Computed values

formula & system & theory & remark & calculated intrinsic band gap of the host material [eV] \\
\hline
heavily Zr-doped α-Ga$_{2}$O$_{3}$ (R-3c), [Zr] = 6.5×10²⁰ cm⁻³ (1.56% of Ga sites) & periodic dopants in charge state q = 0, undoped lattice parameters from r2SCAN, w/o SOC & TASK on r²SCAN geometries & not checked against measurements & 4.573 \\
Zr-substituted 2H-MoS$_{2}$ (P63/mmc, 12.5% of the Mo sublattice, 2.3×10²¹ dopants/cm³) & layered bulk, periodic dopants (q = 0), undoped r2SCAN+rVV10 cell, w/o SOC & LAK on r²SCAN+rVV10 geometries & not checked against measurements & 1.080 \\